Calculated properties

1. Gd2Ni5B4 in C2/m, #12: PBE+U mean atomic volume 12 Å³ per atom
2. Co3Fe in Pm-3m: LDA density of states N(E) averaged over approximately E_F ± 0.2 eV 1.597 states/eV per atom, average v_F 2.381 10⁵ m/s, spin polarisation near the Fermi level -13.31 %, largest atomic spin magnetic moment 2.237 μB
3. Y2Ag3CrF12 in P3, #143: r²SCAN magnetization M 0.2 μB/atom
4. Cu2HgSiSe4 in I-4, #82: HSE calculated minimum direct band gap 1.067 eV
5. NaAlMnO4 in P6_222, #180: PBE+U unit cell dimension a 5.941 angstrom, lattice constant c 10.71 angstrom
6. ReSSe in P-3m1: PBE+D3(BJ) density of states N(E) averaged over approximately E_F ± 0.2 eV 0.631 states/eV per atom, G_Hill 30.34 GPa, E_Hill 76.73 GPa, c11 131.0 GPa, c12 -2.65 GPa, c13 41.36 GPa
7. TiWO5 in Amm2, #38, under +4.5% shear between [100] and [010]: GGA-PBEsol mean NN distance 1.884 angstrom, shortest bond length from W to its first coordination sphere 1.815 angstrom, distance from W to its farthest first-shell neighbor 2.001 angstrom
8. TaWMo2P4 in Pmm2, #25, +1.6% biaxial strain parallel to (001), zero out-of-plane strain: r²SCAN mean NN distance 2.494 angstrom, shortest bond length from Mo to its first coordination sphere 2.484 angstrom, distance from Mo to its farthest first-shell neighbor 2.509 angstrom
9. Ba3HfTi2O9 in Pmm2, #25, +1.6% strain along [010], no Poisson relaxation: GGA-PBE electron effective mass m* 0.84 m_0
10. TiSiC2 in R3m, #160: rev-vdW-DF2 softest optical mode frequency at q = 0 (negative if unstable) 169.8 cm^-1
11. CsRbGe2I6 in Pm: PET-MAD-S 1.6 (machine-learned potential) G_Hill 3.13 GPa, E_Hill 8.27 GPa, ν_VRH 0.323, polycrystalline longitudinal sound velocity 1.687 km/s, transverse elastic wave velocity in the polycrystal 0.863 km/s, elastic Debye temperature θ_D 81.22 K
12. ordered SnS0.5Se0.25Te0.25 in Pm, #6, (100) in-plane biaxial strain of +0.5%: rev-vdW-DF2 calculated minimum direct band gap 0.764 eV
13. ordered Cr5InSn0.5Ge1.5 in Fmm2, #42: GGA-PBE magnetization M 0.0 μB/atom
14. barium zirconium sulfide in P6_3/mmc, #194: PET-MAD-S 1.6 (machine-learned potential) softest optical mode frequency at q = 0 (negative if unstable) -50.09 cm^-1
15. RbCaI3 in Pnma: GGA-PBEsol (remark: doubtful) harmonic mean of the directional hole effective masses 0.728 m_0
16. zinc-blende CdS in F-43m, -0.5% biaxial strain in the (110) plane: GW (G0W0@PBE) calculated minimum direct band gap 1.925 eV [experimental value: unstrained CdS (cubic, F-43m): band gap = 2.5 eV (298 K)]
17. MgScGaO4 in R3m, #160, (0001) in-plane biaxial strain of +3%: r²SCAN electron effective mass m* 0.43 m_0
18. Ba2MnCdO4 in P4/mmm, #123: GGA-PBEsol magnetization M 0.0 μB/atom
19. 4H-silicon carbide, relaxed from P63mc polymorph 1: vdW-DF-cx bulk modulus B 218 GPa [experimental value: bulk modulus = 220 GPa (4H, 300 K, adiabatic, from measured elastic constants)]
20. Nb2CS2, two-dimensional crystal, uniaxial strain ε_xx = +3%, x ∥ shortest lattice vector: LDA electron work function 5.8 eV
21. K5AuAs2 in P63/mmc, +0.8% biaxial strain in the (10-10) plane: HSE06@PBE calculated minimum direct band gap 1.009 eV
22. magnesium oxide, (111) in-plane biaxial strain of -1.2%: GW (G0W0@PBE) calculated minimum direct band gap 7.097 eV [experimental value: unstrained MgO (rocksalt, Fm-3m): band gap = 7.77 eV (300 K)]
23. LiMg2Pt in Fm-3m, #225, (001) in-plane biaxial strain of +1%: GGA-PBE density of states N(E) averaged over approximately E_F ± 0.2 eV 0.374 states/eV per atom, average v_F 8.094 10⁵ m/s, E_strain 0.775 meV atom⁻¹, average in-plane stress (tensile positive) 0.829 GPa
24. Fe2Ge in P6_3/mmc, #194: AM05 magnetization M 1.2 μB/atom